Calculations on Sr-doped monoclinic HfO<sub>2</sub> (P21/c) with Sr on 3.12% of cation sites and charge-compensating vacancies on 1.56% of O sites (polar-phase (111) in-plane lattice, ε<sub>∥</sub> = -1%, this phase in its lowest-energy epitaxial orientation, single quasirandom Hf<sub>31</sub>SrO<sub>63</sub> supercell) with r2SCAN+rVV10 (remark: not checked against measurements; the monoclinic phase is strongly distorted) yield a shortest edge of the pseudocubic cell of 5.047 Å, a middle edge of the pseudocubic cell of 5.151 Å and a longest edge of the pseudocubic cell of 5.371 Å.

With r2SCAN+rVV10, we obtain for Ca-doped monoclinic ZrO<sub>2</sub> (P21/c) with Ca on 6.25% of cation sites and charge-compensating vacancies on 3.12% of O sites (polar-phase (001) in-plane lattice, ε<sub>∥</sub> = -2%, this phase in its lowest-energy epitaxial orientation, single quasirandom Zr<sub>30</sub>Ca<sub>2</sub>O<sub>62</sub> supercell) (remark: not checked against measurements; the monoclinic phase is strongly distorted) a shortest edge of the pseudocubic cell of 4.989 Å, a middle edge of the pseudocubic cell of 5.116 Å and a longest edge of the pseudocubic cell of 5.431 Å.

With HSE06, we obtain for t-phase ZrO<sub>2</sub> (P42/nmc) with 9.38% Zn (cation-site basis) and 4.69% compensating O vacancies (O-site basis) (σ = 0, single SQS configuration, Zr<sub>29</sub>Zn<sub>3</sub>O<sub>61</sub>) (remark: not checked against measurements; the tetragonal cell is distorted, and is tetragonal only on average) a shortest edge of the pseudocubic cell of 5.098 Å, a middle edge of the pseudocubic cell of 5.114 Å and a longest edge of the pseudocubic cell of 5.133 Å.

Calculations on Gd-substituted Pbca Hf<sub>0.5</sub>Zr<sub>0.5</sub>O<sub>2</sub> (antipolar orthorhombic), Gd/(all cations) = 18.8%, compensating O vacancy site fraction = 4.69% (σ = 0, single SQS configuration, Hf<sub>13</sub>Zr<sub>13</sub>Gd<sub>6</sub>O<sub>61</sub>) with r2SCAN (remark: not checked against measurements; the antipolar phase is strongly distorted; a more distorted form of the stress-free antipolar phase is lower) yield a shortest edge of the pseudocubic cell of 5.125 Å, a middle edge of the pseudocubic cell of 5.173 Å and a longest edge of the pseudocubic cell of 5.247 Å.

With PBEsol, we obtain for Sm-substituted Pbca ZrO<sub>2</sub> (antipolar orthorhombic), Sm/(all cations) = 18.8%, compensating O vacancy site fraction = 4.69% (σ = 0, single SQS configuration, Zr<sub>26</sub>Sm<sub>6</sub>O<sub>61</sub>) (remark: not checked against measurements; a more distorted form of the stress-free antipolar phase is lower) a shortest edge of the pseudocubic cell of 5.123 Å, a middle edge of the pseudocubic cell of 5.154 Å and a longest edge of the pseudocubic cell of 5.271 Å.

With PBEsol, we obtain for antipolar orthorhombic (Pbca) HfO2 with Zr on 75% of the cation sites, with the dopants filling adjacent cation planes in turn, normal to the polar phase's c axis (supercell of Zr<sub>24</sub>Hf<sub>8</sub>O<sub>64</sub>, σ<sub>ij</sub> = 0 for all components) a shortest edge of the pseudocubic cell of 5.014 Å, a middle edge of the pseudocubic cell of 5.065 Å and a longest edge of the pseudocubic cell of 5.241 Å.

Calculations on t-phase ZrO<sub>2</sub> (P42/nmc) with 6.25% La (cation-site basis) and 1.56% compensating O vacancies (O-site basis) (polar-phase (111) in-plane lattice, ε<sub>∥</sub> = +3%, this phase in its lowest-energy epitaxial orientation, single quasirandom Zr<sub>30</sub>La<sub>2</sub>O<sub>63</sub> supercell) with r2SCAN+rVV10 (remark: not checked against measurements; the tetragonal cell is distorted, and is tetragonal only on average) yield a shortest edge of the pseudocubic cell of 5.170 Å, a middle edge of the pseudocubic cell of 5.183 Å and a longest edge of the pseudocubic cell of 5.298 Å.

With r2SCAN, we obtain for Cd-doped monoclinic ZrO<sub>2</sub> (P21/c) with Cd on 9.38% of cation sites and charge-compensating vacancies on 4.69% of O sites (σ = 0, single SQS configuration, Zr<sub>29</sub>Cd<sub>3</sub>O<sub>61</sub>) (remark: not checked against measurements) a shortest edge of the pseudocubic cell of 5.182 Å, a middle edge of the pseudocubic cell of 5.197 Å and a longest edge of the pseudocubic cell of 5.341 Å.

Calculations on Mg-substituted Pbca HfO<sub>2</sub> (antipolar orthorhombic), Mg/(all cations) = 3.12%, compensating O vacancy site fraction = 1.56% (polar-phase (111) in-plane lattice, ε<sub>∥</sub> = +2%, this phase in its lowest-energy epitaxial orientation, single quasirandom Hf<sub>31</sub>MgO<sub>63</sub> supercell) with LDA (remark: not checked against measurements) yield a shortest edge of the pseudocubic cell of 5.004 Å, a middle edge of the pseudocubic cell of 5.043 Å and a longest edge of the pseudocubic cell of 5.222 Å.

Calculations on tetragonal HfO<sub>2</sub> (P42/nmc) whose cation sites are 12.5% Al and 6.25% Si and whose O sites are 3.12% vacant for charge compensation (σ = 0, single SQS configuration, Hf<sub>26</sub>Al<sub>4</sub>Si<sub>2</sub>O<sub>62</sub>) with r2SCAN (remark: not checked against measurements; the tetragonal cell is distorted, and is tetragonal only on average) yield a shortest edge of the pseudocubic cell of 4.999 Å, a middle edge of the pseudocubic cell of 5.024 Å and a longest edge of the pseudocubic cell of 5.209 Å.

Calculations on Ga-doped monoclinic Hf<sub>0.5</sub>Zr<sub>0.5</sub>O<sub>2</sub> (P21/c) with Ga on 18.8% of cation sites and charge-compensating vacancies on 4.69% of O sites (σ = 0, single SQS configuration, Hf<sub>13</sub>Zr<sub>13</sub>Ga<sub>6</sub>O<sub>61</sub>) with PBEsol (remark: not checked against measurements) yield a shortest edge of the pseudocubic cell of 5.102 Å, a middle edge of the pseudocubic cell of 5.120 Å and a longest edge of the pseudocubic cell of 5.279 Å.

Calculations on Cd-doped monoclinic HfO<sub>2</sub> (P21/c) with Cd on 3.12% of cation sites and charge-compensating vacancies on 1.56% of O sites (σ = 0, single SQS configuration, Hf<sub>31</sub>CdO<sub>63</sub>) with PBEsol (remark: not checked against measurements) yield a shortest edge of the pseudocubic cell of 5.106 Å, a middle edge of the pseudocubic cell of 5.178 Å and a longest edge of the pseudocubic cell of 5.282 Å.